{"formula": "low quartz (silica)", "case": "(0001) facet, 10.9 Å film", "xc": "PBE+D4", "remark": "doubtful: it includes the strain energy of another functional's geometry", "γ_surf [J m⁻²]": 2.4, "experiment": "SiO2 (quartz, P3121): mean surface energy 0.78 J/m² (powder)"}
{"formula": "rock-salt lithium chloride", "sg": "Fm-3m, No. 225", "xc": "PBEsol", "ε(0)": 11, "experiment": "static permittivity 11.9"}
{"formula": "wurtzite BP", "sg": "P63mc", "case": "neutral B vacancy, 36-atom cell", "xc": "LDA", "remark": "doubtful", "total magnetic moment per cell [μB]": 0.250, "maximum site-projected spin moment [μB]": 0.045}
{"formula": "ordered Ga0.5Al0.5N", "sg": "Cm, No. 8", "case": "neutral interstitial gallium (Ga_i), 48-atom cell, from the pure elements", "xc": "r²SCAN+D3(BJ)-ATM", "defect formation energy [eV]": 9.5}
{"formula": "InSb3Te6", "case": "phosphorus incorporated on the tellurium sublattice (P_Te) (site 5 of 6) in a sheet, 16.7% P", "xc": "PBEsol", "lattice parameter a [Å]": 4.085, "unit-cell parameter b [Å]": 7.118, "thickness t measured between outermost atomic centres [Å]": 7.466, "avg. dopant–NN distance (3 neighbors) [Å]": 2.639, "per-atom area change ΔA/A0 [%]": -5.416}
{"formula": "CoIr", "sg": "C2/m, No. 12", "xc": "MACE-MPA-0 (machine-learned potential)", "VRH shear modulus G [GPa]": 144.6, "aggregate Young's modulus Y (VRH) [GPa]": 368.9, "highest zone-center phonon frequency of the computed cell [cm^-1]": 232.6, "mixing energy relative to Co and Ir in the P63/mmc structure [meV atom⁻¹]": -18.08, "Hill-averaged Poisson ratio": 0.275, "longitudinal sound speed in the polycrystalline material [km/s]": 5.349}
{"formula": "HfZrO4", "sg": "P21", "xc": "PBE0@PBE", "calculated smallest valence-to-conduction band gap at the same k-point [eV]": 6.485}
{"formula": "Rb2Pd3Se4(010) surface", "sg": "Fddd, No. 70", "case": "5.7 Å film", "xc": "r2SCAN", "electron affinity [eV]": 3.5}